At the PET-OMat-S (machine-learned potential) level, tetragonal ZnRu2Y3 [P4/mmm, No. 123] shows a shear modulus (Hill average) of 31.42 GPa, a Young's modulus (Hill average) of 83.58 GPa, an elastic constant C11 of 148.5 GPa, an elastic constant C12 of 65.81 GPa, an elastic constant C13 of 50.13 GPa and an elastic constant C33 of 117.3 GPa.
According to DFT-HSE06, HfCoZn [Cmcm] (+0.75% uniaxial strain along [100]) (remark: without LO-TO splitting) has a highest zone-center phonon frequency of 264 cm⁻¹.
According to DFT-PBEsol, wurtzite magnesium selenide (+1.5% [1-100] uniaxial strain) (remark: without LO-TO splitting) has a highest zone-center phonon frequency of 285 cm⁻¹.
At the DFT-r2SCAN level, tetragonal Pt4Mo [I4/m, No. 87] shows a lattice constant a of 6.236 Å, a lattice constant c of 3.906 Å, a density of 19.16 g/cm³, a mean distance to the nearest neighbour of 2.744 Å and a mean distance from Mo to its 12 nearest neighbours of 2.768 Å.